[r2SCAN on r2SCAN+rVV10 geometries] clean Si-Co-Si trilayer-terminated CoSi2(111), surface Co atom (bonded to 7 Si, and to Ti of the adsorbate; 0.5 Å below the adsorbate-free surface's top heavy atom) beside intact adsorbed TiI4, θ = 0.91 nm⁻² (remark: partly dissociated, with a bond stretched by over 18%; at best metastable, as a reacted form is lower): Bader charge of Co (ground state) = -1.23 e, Bader charge of Co (with the core hole, counting its charge) = -0.92 e
[r2SCAN on r2SCAN+rVV10 geometries] clean Co(0001) surface, surface Co atom (bonded to 9 Co, and to C and Co of the adsorbate; level with the adsorbate-free surface's top heavy atom; one of 3 alike) beside the adsorbed product of the step CCTBA → CO* + C11H10Co2O5* (CCTBA dissociates at its Co-C bond), θ = 1.19 nm⁻² (remark: the product may have lower forms): Bader charge of Co (ground state) = 0.04 e, Bader charge of Co (with the core hole, counting its charge) = -0.06 e, local spin moment of Co (ground state) = 1.59 μB, local spin moment of Co (with the core hole) = 0.36 μB, range of the initial-state Co 2p3/2 shifts over the like atoms (highest less lowest) = 0.11 eV
[DFT (r2SCAN)] Ru (space group P63/mmc), cleavage through a sheet of Co on Ru sites in the (0001) plane, 3.95 Co per nm² or 1 per 4 primitive cells of the plane, neutral cell, cut between atomic planes 2.13 Å apart, with Co in the crystal before cleaving: Bader charge of Co = 0.16 e, shortest Co-Ru distance = 2.608 Å, magnetic moment of Co = 1.39 μB, expansion normal to the sheet = -0.11 Å